First-principles data

Compound & System & Method & Remark & d(As_attacked–As_leaving) [Å] & Distance between the attacked As and the Cl of the molecule [Å] & Distance of the transferred hydrogen atom from the molecule's chlorine atom [Å] & Leaving As–transferred H separation [Å] \\
\hline
non-crystalline As$_2$Se$_3$ & reaction As-As + HCl → As-Cl + H-As of one molecule with one As-As bond, at one 2.48 Å bond picked as typical, with the attacked As bonded to 2 Se and 1 As, and the leaving As to 2 Se and 1 As at angles of 97° and 102° to the bond, with the molecule beside it, before it reacts & r2SCAN+rVV10 & a learned potential made the glass & 2.50 & 3.22 & 1.36 & 3.13 \\